Calculated properties

scalar-relativistic MP2 run on Zn + Br system (two neutral atoms in free space), lowest state identified, atoms colliding head-on, vs. initial relative kinetic energy (remark: not checked against measurements) finished: distance of closest approach (at 1 eV) = 1.768 Å, distance of closest approach (at 3 eV) = 1.674 Å, distance of closest approach (at 10 eV) = 1.498 Å, distance of closest approach (at 30 eV) = 1.280 Å, distance of closest approach (at 100 eV) = 1.018 Å, distance of closest approach (at 300 eV) = 0.803 Å